[r2SCAN meta-GGA] hexagonal Zr2MnAl3 [#194]: largest local moment = 3.49 μB, magnetic polarization J = 0.00 T, magnitude of the spin polarisation P at the Fermi energy = 0.00 %, energetic preference for ferromagnetism over the lowest-lying alternative ordering = -90.7 meV per magnetic atom
[r2SCAN+rVV10] orthorhombic Ag3VS4 [#26]: average volume per atom = 21.7 Å^3/atom
[HSE06 with spin-orbit coupling] Mg3N6Te2 [C2/m]: calculated bandgap energy = 2.77 eV
[r2SCAN+rVV10] cubic Cu3In5As2Se6 [#217]: compression modulus = 62 GPa
[r2SCAN meta-GGA] rhombohedral CrSn6Ge6Te13 (21-31) [#146]: specific surface energy = 0.21 J/m2
[r2SCAN meta-GGA] Pr2TbTaN4 [C2/c], (20-1) surface (remark: on (20−1), N next to Pr, H to N and Pr): r2SCAN E_act for NH3_ads dissociation = 0.40 eV, transition-state energy E_TS for dissociative adsorption of NH3 (r²SCAN) = -0.32 eV
[r2SCAN meta-GGA] orthorhombic BaO (barium monoxide) [#63]: heat of formation = -2.65 eV per atom [lab value: BaO (Fm-3m): formation enthalpy -548 kJ/mol (298.15 K)]
[r2SCAN meta-GGA] Hf2Cu2Ga3 [Cmcm], (112) surface: specific surface energy = 1.62 J/m2